## W5Mo in Cmmm, orthorhombic, uniaxial [100] strain of -2%
EAM (force field) results
E_strained − E_unstrained: 8.050 meV/atom
applied uniaxial stress (σ > 0 for tension): -8.079 GPa

## BaSrZr2O6 in Imm2, +2.4% uniaxial strain along [001]
GGA-PBE results
E_strained − E_unstrained: 5.754 meV/atom
applied uniaxial stress (σ > 0 for tension): 5.337 GPa

## Cu2O in Pn-3m, cubic, +2% biaxial strain parallel to (111)
rigid-ion Morse (force field) results
E_strained − E_unstrained: 3.595 meV/atom
mean in-plane stress σ_∥ (positive = tensile): 2.390 GPa

## MnFe3Ni12 in P4/mmm, tetragonal, +1.6% equibiaxial strain in (001), other strain components zero
MEAM (force field) results
E_strained − E_unstrained: 7.002 meV/atom
mean in-plane stress σ_∥ (positive = tensile): 5.993 GPa

## MgZnSiO4 in C2/m, -2% uniaxial strain along [010]
GGA-PBE results
E_strained − E_unstrained: 1.044 meV/atom
applied uniaxial stress (σ > 0 for tension): -1.620 GPa

## Ba3Ti2SnO9 in Cmmm, orthorhombic, uniaxial strain ∥ [100]: +2.4%, transverse dimensions constant
r2SCAN+D3(BJ)-ATM results
E_strained − E_unstrained: 7.498 meV/atom
applied uniaxial stress (σ > 0 for tension): 7.449 GPa

## FeIrNi2 in Pmm2, orthorhombic, uniaxial [010] strain of +1%
MACE-MPA-0 (machine-learned potential) results
E_strained − E_unstrained: 0.822 meV/atom
applied uniaxial stress (σ > 0 for tension): 2.165 GPa

## ordered W0.5Mo0.5Al5 in P312, trigonal, -1% biaxial strain parallel to (10-10)
SevenNet-l3i5 (machine-learned potential) results
E_strained − E_unstrained: 1.454 meV/atom
mean in-plane stress σ_∥ (positive = tensile): -1.506 GPa

## GeSi3O8 in Cmmm, -2.25% uniaxial strain along [010], other dimensions held
PET-OMat-S (machine-learned potential) results
E_strained − E_unstrained: 7.441 meV/atom
applied uniaxial stress (σ > 0 for tension): -12.92 GPa

## SrPd2As2 in I4/mmm, tetragonal, +2% biaxial strain parallel to (001)
PET-OMat-S (machine-learned potential) results
E_strained − E_unstrained: 4.977 meV/atom
mean in-plane stress σ_∥ (positive = tensile): 1.872 GPa

## Sr2TiNbO6 in I4/m, +3% biaxial strain in the (001) plane
MACE-MPA-0 (machine-learned potential) results
E_strained − E_unstrained: 20.15 meV/atom
mean in-plane stress σ_∥ (positive = tensile): 8.079 GPa

## HfZr3Ti2N6 in Amm2, -3% biaxial strain in the (001) plane
GGA-PBE results
E_strained − E_unstrained: 43.20 meV/atom
mean in-plane stress σ_∥ (positive = tensile): -21.54 GPa

## Se in P3121, trigonal, [0001]–[11-20] shear strain: +1.2%
MACE-MPA-0+D3(BJ) (machine-learned potential) results
remark: doubtful: it relaxed to a cell whose proportions differ from the given one's by over 8%
E_strained − E_unstrained: 0.139 meV/atom
shear stress: 0.126 GPa

## tetragonal perovskite BaTiO3, uniaxial strain ∥ [100]: +2%, transverse dimensions constant
rigid-ion Morse (force field) results
remark: doubtful
E_strained − E_unstrained: 3.410 meV/atom
applied uniaxial stress (σ > 0 for tension): 4.124 GPa

## Cu3Ni3In2Sb2 in Pmm2, -1.2% biaxial strain in the (001) plane
GGA-PBEsol results
E_strained − E_unstrained: 2.599 meV/atom
mean in-plane stress σ_∥ (positive = tensile): -2.007 GPa

## Hf2SnSiO8 in I-4m2, +3% biaxial strain in the (001) plane, other dimensions held
LDA results
E_strained − E_unstrained: 27.73 meV/atom
mean in-plane stress σ_∥ (positive = tensile): 12.21 GPa